With LDA, we obtain for a neutral Cl-on-P antisite defect (site 2 of 2) in Li₈P₂BrCl (space group P2/m, monoclinic) (periodic cell with 24 atoms) a theoretical widest DOS gap near the Fermi level E_F of 0.806 eV and a theoretical energy separation between the highest filled and lowest empty states of 0.154 eV.